First-principles data

| formula | system | method | remark | kinetic isotope effect on the reverse rate constant, k_H/k_D, at 125 °C | kinetic isotope effect on the reverse rate constant, k_H/k_D, at 400 °C |
|---|---|---|---|---|---|
| an O vacancy near the interface of amorphous Al2O3 on amorphous InGaZnO4 | 0.4 Å into the amorphous Al2O3 from interface 2, total charge +1, reaction: H in the O vacancy → the vacancy + H on a nearby anion | r2SCAN + harmonic transition-state theory | one path at one site in one model; the products have a lower arrangement; only H's modes are counted; no tunnelling; not checked against measurements | 4.3 | 2.4 |
| regular near-interface Si–Si bond in SiO2/Si(001) model 3 | 1.6 Å into the Si from interface 1, total charge +1, reaction: Si-H-Si → Si-Si + H on a nearby anion | r2SCAN + harmonic transition-state theory | one path at one site in one model; the products have a lower arrangement; only H's modes are counted; no tunnelling; not checked against measurements | 4.9 | 2.7 |
| near-interface Si dangling bond with two C and one N back-bonds at nitrided SiO₂ on 4H-SiC(112̄0) | 0.6 Å into the 4H-SiC from interface 1, total charge 0, reaction: Si-H → bare Si + H on a nearby anion | r2SCAN + harmonic transition-state theory | one path at one site in one model; the products have a lower arrangement; only H's modes are counted; no tunnelling; the same calculation in HSE06 missed its lab check | 4.3 | 2.5 |
| near-interface oxygen vacancy in a-Al2O3/a-InGaZn4O7 | 2.6 Å into the amorphous InGaZn4O7 from interface 2, total charge 0, reaction: the O vacancy + H2 → 2 H on its cations | r2SCAN + harmonic transition-state theory | one path at one site in one model; only H's modes are counted; no tunnelling; not checked against measurements | 1.8 | 1.6 |